single iron adatom on the clean (001) face of tetragonal W2N isostructural with β-Mo2N / rev-vdW-DF2 (remark: the adatom is metastable, as it's lower once it enters or rearranges the surface; the surface is metastable, as it has a lower form) / d_min(adatom–W) at the lowest-energy adsorption site 2.54 angstrom / height above the topmost atom of the clean surface at the most stable adsorption site 1.20 angstrom / Bader charge in the most favourable adsorption site -0.11 e / absolute Hirshfeld spin moment of the adatom at its most stable site 2.87 μ_B